| Crystal | System | Method | Remark | Result |
|---|---|---|---|---|
| interstitial hydrogen near the SiO₂/Ge(001) heterointerface | 7.2 Å into Ge, measured from interface 2, 2 Ge bonds (q = +1), 1 Ge bonds (q = -1) | HSE06 | one site in one model; this method missed its lab check | isotropic hyperfine coupling constant A_iso of the 73Ge nucleus with the most spin density, charge state 0 -100.5 MHz |
| interstitial O near the SiO₂/Si₀.₅Ge₀.₅(001) interface, with the Si₀.₅Ge₀.₅ strained to Si | 0.9 Å deep in Si₀.₅Ge₀.₅ (interface 2), coordination 1 Ge + 1 Si in charge state 0, 2 Si in charge state -2 | HSE06 | one site in one model; its rebonding leaves an atom further out short of a bond; its depth differs with its charge; this method missed its lab check | isotropic hyperfine coupling constant A_iso of the 73Ge nucleus with the most spin density, charge state -1 -100.3 MHz |
| interstitial H near the interface of SiO2 on relaxed Si0.25Ge0.75(001) | interface 2, 1.0 Å into a-SiO₂, charge +1: bonded to 1 Ge + 1 Si, charge -1: bonded to 1 Si | HSE06 | one site in one model; this method missed its lab check | isotropic hyperfine coupling constant A_iso of the 73Ge nucleus with the most spin density, charge state 0 -121.0 MHz |
| Ge vacancy near the interface of a HfO₂/SiO₂ bilayer on Si₀.₇₅Ge₀.₂₅(001) strained to match Si | 1.7 Å toward the Si₀.₇₅Ge₀.₂₅ interior from interface 4, at the lower (001) face of Si₀.₇₅Ge₀.₂₅ against SiO₂, 4 Si neighbour shell | HSE06 | one site in one model; the defect moves or rebonds away from this site; this method missed its lab check | isotropic hyperfine coupling constant A_iso of the 73Ge nucleus with the most spin density, charge state +1 -101.9 MHz |